Calculated properties

Rh5Cu in P4/mmm, (110) surface, 7.6 Å film | r²SCAN+rVV10+SOC | surface formation energy 2.92 J/m^2
Pd₅Ag₄(100) in I4/mmm, no. 139, film thickness 16.8 Å | r2SCAN | surface formation energy 1.59 J/m^2
Co2ZrGe2 in I4/mmm, (100) surface, 5.7 Å film | PBEsol | surface formation energy 2.37 J/m^2
Ta2PdAl3 in P63/mmc, (10-10) surface, 13.4 Å film | HSE06 (remark: doubtful: it includes the strain energy of another functional's geometry) | surface formation energy 2.29 J/m^2
perovskite strontium hafnium sulfide(100), film thickness 3.5 Å | PET-OMat-S+D3(BJ) (machine-learned potential) | surface formation energy 1.12 J/m^2
Ag₂TeS(100) in Cmc2₁, no. 36, film thickness 6.7 Å | r2SCAN | surface formation energy 0.20 J/m^2
Ir2Ni in Immm, (001) surface, 11.7 Å film | MACE-MPA-0 (machine-learned potential) | surface formation energy 3.35 J/m^2
Sr2RuH6 in Fm-3m, (110) surface, 10.6 Å film | LDA | surface formation energy 0.91 J/m^2